a 2-atom Al cluster on monolayer MoTe2, lowest flat-lying form by r2SCAN+rVV10 => minimum Al–Al distance within the cluster 2.77 Å, minimum distance to surface Te atoms 2.85 Å, total Bader charge of the cluster 1.00 e, net spin magnetization of the cluster by Hirshfeld partitioning 0.6 μ_B, E<sub>adh</sub>, frozen free-cluster reference (positive = bound) 1.59 eV
a 5-atom Al cluster on α-cristobalite SiO2(101) with 2.4 OSiMe3 and 2.4 OH per nm², lowest flat-lying form by r2SCAN+rVV10 (remark: the flat form isn't level) => minimum Al–Al distance within the cluster 2.49 Å, minimum distance to surface H atoms 3.21 Å, net spin magnetization of the cluster by Hirshfeld partitioning 1.1 μ_B, E<sub>adh</sub>, frozen free-cluster reference (positive = bound) 0.41 eV